The initial uptake of tetrakis(dimethylamido)titanium with no inhibitor on bare Ru(0001) versus amorphous Si3N4 with 4.3 NH2 and 4.3 NH per nm² (precursor at 10 Pa) was studied in transition-state theory on optB88-vdW//r2SCAN+rVV10 (no better than guessing on published processes) (remark: r2SCAN+rVV10 missed its lab check on sticking probabilities; first steps on ideal surfaces, not a film's selectivity; one patch of a glass that a learned potential made; the slab has a lower form; this approach missed its lab check on selectivity; uptake on Ru(0001) may be too high), where its log10 of the uptake rate ratio of Ru(0001) to Si₃N₄ at 150 °C equals 1.1, its log10 of the uptake rate ratio of Ru(0001) to Si₃N₄ at 250 °C equals 2.4 and its log10 of the uptake rate ratio of Ru(0001) to Si₃N₄ at 350 °C equals 3.3.